Calculated properties

L12 SnPt3, (311) surface plane, slab thickness = 4.8 Å | r²SCAN+D3(BJ)-ATM+SOC | N(E) within ~0.2 eV of E_F 0.684 states/eV per atom
GaB5P6 (P1), Hg substituting for B (site 3 of 5), 1 in 10 | r²SCAN+rVV10+SOC (remark: doubtful: it includes the strain energy of another functional's geometry) | energy of substitution 3.23 eV
monoclinic In2BaO4 (No. 11), silicon-for-indium substitution (site 1 of 2), 1 out of 8 | DFT-r2SCAN | unit cell dimension a 6.310 Å | unit-cell edge length b 4.342 Å | c 8.024 Å | average nearest-neighbor distance at the 6-coordinate dopant site 1.873 Å | volumetric strain based on volume per atom -1.850 %
moissanite-6H (SiC), beryllium-for-silicon substitution (site 3 of 3), 1 out of 24 | DFT-r2SCAN | unit cell dimension a 3.074 Å | c 15.12 Å | average nearest-neighbor distance at the 4-coordinate dopant site 1.916 Å | volumetric strain based on volume per atom -0.206 %
ilmenite-type TiZnO3, vanadium-for-zinc substitution, 1 out of 14 | DFT-r2SCAN | unit cell dimension a 5.073 Å | c 13.87 Å | average nearest-neighbor distance at the 6-coordinate dopant site 2.085 Å | volumetric strain based on volume per atom 0.052 %
β-ZrSi (No. 63), gold-for-silicon substitution, 1 out of 12 | DFT-PBEsol | N(E) within ~0.4 eV of E_F 0.405 states/eV per atom
monoclinic Ni2Ir4W5Mo (No. 8) | DFT-HSE06 (remark: doubtful: it includes the strain energy of another functional's geometry) | ΔH_mix relative to Mo3Ir2Ni (P-6m2) and W3Ir2Ni (P-6m2) 0.853 meV/atom
NaIBr2 (P63/mmc) | DFT-r2SCAN | calculated widest band gap in the vicinity of the Fermi level 1.433 eV | calculated ε(lowest unoccupied) − ε(highest occupied) 1.433 eV
ZnVO3 (Pnma), (001) surface, 7.5 Å film | DFT-PBEsol | maximum site-projected spin moment 1.332 μ_B
KErS2 (R-3m), Pb substituting for Er, 1 in 7 | TASK | total magnetization of the cell 19 μ_B | maximum site-projected spin moment 2.867 μ_B
hexagonal GeI2 (No. 186), lead-for-germanium substitution, 1 out of 8 | r²SCAN+rVV10 | unit cell dimension a 4.267 Å | c 13.87 Å | average nearest-neighbor distance at the 6-coordinate dopant site 3.173 Å | volumetric strain based on volume per atom 2.478 %
cubic InFe7CN (No. 216) | DFT-PBEsol | average volume per atom 10.5 Å^3/atom
Y2Cu2Ga (C2/c), (010) surface, 8.1 Å film | DFT (LDA) | N(E) within ~0.2 eV of E_F 0.896 states/eV per atom
ordered AuBr0.5I0.5, sheet | HISS (remark: doubtful) | VBM depth below vacuum 5.75 eV
orthorhombic PtCaAs (No. 26), (110) surface plane, slab thickness = 11.7 Å | DFT-r2SCAN | surface energy σ 1.20 J m-2
hexagonal Ru3Cr (No. 194), (0001) surface plane, slab thickness = 4.2 Å | DFT (LDA) (remark: doubtful: it includes the strain energy of another functional's geometry) | surface energy σ 2.86 J m-2
rhombohedral GaP (No. 166), neutral interstitial hydrogen, 28-atom cell, P-rich growth conditions | SevenNet-0 (machine-learned potential) | energy of formation 0.72 eV
Cu3NbS2Te2 (Cmm2), Bi substituting for Te, 1 in 8 | r²SCAN+D3(BJ) | calculated widest band gap in the vicinity of the Fermi level 0.889 eV | calculated ε(lowest unoccupied) − ε(highest occupied) 0.000 eV
Ca4Ga8Sn3Ge (I4/mmm) | DFT-PBEsol | calculated energy band gap 0.00 eV
Zr3TiSe8 (P-3m1) | PET-MAD-S 1.6 (machine-learned potential) (remark: doubtful: it includes the strain energy of another functional's geometry) | formation energy per atom -1.49 eV per atom
cubic RuV7 (No. 229), neutral vanadium vacancy (next to 2 Ru and 6 V), 32-atom cell, Ru-rich growth conditions | r²SCAN+SOC (remark: doubtful: it includes the strain energy of another functional's geometry) | energy of formation 2.88 eV
RuNi2Cu (R3m) | PET-OMat-S (machine-learned potential) | bulk modulus K 202 GPa
monoclinic In6NAs5 (No. 8), antimony-for-arsenic substitution (site 2 of 3), 1 out of 15 | HISS | calculated ε(lowest unoccupied) − ε(highest occupied) 0.028 eV
tetragonal FeRu2Nb (No. 123), (110) surface plane, slab thickness = 4.4 Å | LDA (VWN) (remark: doubtful: it includes the strain energy of another functional's geometry) | surface energy σ 2.51 J m-2